Computed values

1. In$_4$AlBN$_6$ (P3m1, trigonal): PBE calculated minimum direct energy gap 0.155 eV
2. hexagonal GaN: HSE06@PBE calculated minimum direct energy gap 2.927 eV; vs experiment: band gap = 3.39 eV (bulk)